4H-SiC, defect pair of a gallium-for-silicon substitution and a vacancy on the carbon sublattice (GaSi–VC), hexagonal Si site plus cubic (k) C site, M(q = +1) = 0 μ_B, M(q = 0) = 1 μ_B; r2SCAN + one-dimensional multiphonon theory with HSE06 coupling (remark: from an extrapolated curve; other routes probably dominate; such values missed their lab check badly, and real capture can be far faster); direct non-radiative multiphonon capture cross-section for electrons at room temperature, defect initially in charge state +1: 5.4e-18 cm²
monoclinic HfO2 (P21/c), Mg on Hf's site, net spin 0 μB at charge 0 and 1 μB at charge -1; r2SCAN + one-dimensional multiphonon theory with HSE06 coupling (remark: one charge is never the lowest (negative U); one vibration describes it poorly; the host also self-traps holes; from an extrapolated curve; other routes probably dominate; such values missed their lab check badly, and real capture can be far faster); direct NMP hole capture cross section, 300 K, charge state -1: 5.8e-22 cm²
low quartz (SiO2), defect pair of a boron-for-silicon substitution and a hydrogen interstitial (B(Si)–H(i)), spin-polarized, total moment 1 μB at charge state +1 and 0 μB at charge state 0; DD-r2SCAN + one-dimensional multiphonon theory with HSE06 coupling (remark: one vibration describes it poorly; the carrier changes its orbital on the way; from an extrapolated curve; near or past the s-wave limit, so it only shows fast capture; such values missed their lab check badly, and real capture can be far faster); direct NMP hole capture cross section, 300 K, charge state 0: 3.1e-14 cm²
β-Si3N4, defect pair of a carbon-for-silicon substitution and a hydrogen interstitial (C(Si)–H(i)), spin-polarized, total moment 1 μB at charge state -2 and 0 μB at charge state -3, not the lowest-energy structure but a metastable one at charge state -2; r2SCAN + one-dimensional multiphonon theory with HSE06 coupling (remark: one charge is never the lowest (negative U); the carrier changes its orbital on the way; the repulsion is overstated; depends on where the coupling is taken; such values missed their lab check badly, and real capture can be far faster); direct non-radiative multiphonon capture cross-section for electrons at room temperature, defect initially in charge state -2: 7.3e-22 cm²
wurtzite GaN, germanium-for-nitrogen substitution (GeN), spin-polarized, total moment 0 μB at charge state +5 and 1 μB at charge state +4, not the lowest-energy structure but a metastable one at charge state +4; HISS + one-dimensional multiphonon theory with HSE06 coupling (remark: it has rearranged away from the named sites; the same atoms are lower as another defect; one charge is never the lowest (negative U); an unsure charge correction; the carrier changes its orbital on the way; from an extrapolated curve; other routes probably dominate; such values missed their lab check badly, and real capture can be far faster); direct non-radiative multiphonon capture cross-section for electrons at room temperature, defect initially in charge state +5: 2e-17 cm²
diamond cubic Si (Fd-3m), interstitial Fe next to interstitial H, net spin 2 μB at charge +1 and 3 μB at charge 0, in a metastable form at charge 0; DD-r2SCAN + one-dimensional multiphonon theory with HSE06 coupling (remark: one vibration describes it poorly; the carrier changes its orbital on the way; from an extrapolated curve; near or past the s-wave limit, so it only shows fast capture; such values missed their lab check badly, and real capture can be far faster); direct non-radiative multiphonon capture cross-section for electrons at room temperature, defect initially in charge state +1: 2.6e-13 cm²
zincblende SiGe, manganese interstitial (Mn(i)), chemically ordered alloy, total spin moment of 5 μ_B in the +2 charge state and 4 μ_B in the +1 charge state; HSE06 + one-dimensional multiphonon theory (remark: the carrier changes its orbital on the way; other routes probably dominate; such values missed their lab check badly, and real capture can be far faster); direct NMP hole capture cross section, 300 K, charge state +1: 6.9e-18 cm²; direct NMP hole capture cross section, 150 K, charge state +1: 3.7e-19 cm²; direct NMP hole capture cross section, 450 K, charge state +1: 3.3e-17 cm²; direct multiphonon hole capture coefficient at room temperature for the defect in charge state +1: 1.2e-10 cm³/s; thermal activation energy of σ_p near 300 K, hole capture by the defect in charge state +1: 0.11 eV